Simulation summary

TM predicts that PtPd$_6$Ag$_2$ (100) [C2/m] (8.3 Å thin film) has a N(E) within ~0.2 eV of E$_F$ of 1.513 states/eV per atom.

DFT-HSE06 gives a (110)-oriented film of Sc$_3$Pd$_2$Zn (t ≈ 9 Å, outermost Pd atoms replaced with Cu) a N(E) within ~0.2 eV of E$_F$ of 0.646 states/eV per atom.